First-principles data

Crystal	Case	Theory	Remark	Distance from Si to its nearest bonded Ni neighbour [angstrom]	Maximum Si–Ni bond length [angstrom]	Si-Si bond distance [angstrom]	Length of the Si-Pt bond to the adsorbed species [angstrom]
bare (010) surface of NiSi (space group Pnma, b < a and b < c)	surface Si atom (bonded to 4 Ni and Si, and to Pt of the adsorbate; 0.1 Å below the adsorbate-free surface's top heavy atom) beside reacted Pt(MeCp)Me3 (split into C2H6Pt (on Ni and Si), C6H7 (on Ni and Si) and CH3 (on Si)), coverage 0.89 per nm²	r²SCAN+rVV10	the thin slab distorts; the surface is metastable, as it has a lower form; other products may be lower	2.34	2.38	2.47	2.30